Simulation summary

With PET-OMat-S (machine-learned potential), we obtain for Y2Ni4Ge2SbAs (Amm2) a bulk modulus of 108 GPa.